- (1 0 0)-oriented ZrO2 surface (Pca21), 10.6 Å thick film: DFT (PBE) electron affinity χ 3.3 eV; vs measured: ZrO2 (phase not stated): electron affinity 2.5 eV
- MgZn4Te5 (R3m), (11-20) surface, 4.3 Å film: DFT (PBEsol) electron affinity χ 3.3 eV
- MoWSe4 (C2/m), 2D form, 3L: rev-vdW-DF2 electron affinity χ 4.0 eV
- (1 1 0)-oriented cubic AlN surface (F-43m), 7.7 Å thick film: RPBE electron affinity χ 3.0 eV; vs measured: AlN (P63mc): electron affinity 1.9 eV
- InGaSSe (R3m), sheet, 1 layer: HSE06@PBE (remark: doubtful) electron affinity χ 4.2 eV
- Ge2PBr (Pmn21), 2D form, layer number N = 1: rSCAN electron affinity χ 4.3 eV
- (11-20)-oriented HgMgTe2 surface (R3m), 6.9 Å thick film: DFT (r2SCAN) electron affinity χ 3.9 eV
- (11-20)-oriented Al2AsP surface (P3m1), 7.8 Å thick film: rSCAN electron affinity χ 3.9 eV
- (1 0 1)-oriented In2Ba3O6 surface (I4/mmm), 4.1 Å thick film: vdW-DF2 electron affinity χ 3.3 eV
- GeBiSbTe4 (R3m), 2D form, 2L: r2SCAN+rVV10 (remark: doubtful) electron affinity χ 4.2 eV
- (1 0 0)-oriented Al2GaP3 surface (I-4m2), 3.9 Å thick film: DFT (PBEsol) electron affinity χ 3.8 eV
- (0 1 0)-oriented CaC2-II surface (C2/c), 8.2 Å thick film: hybrid DFT (HSE06) electron affinity χ 2.8 eV